| Formula | Symmetry | Case | Theory | Minimum optical phonon frequency ω_min at the Γ point (imaginary modes negative) [cm-1] |
|---|---|---|---|---|
| Sn₃Si₂ | Imm2, #44 | uniaxially strained by -0.5% along [010] | r2SCAN meta-GGA | 39.49 |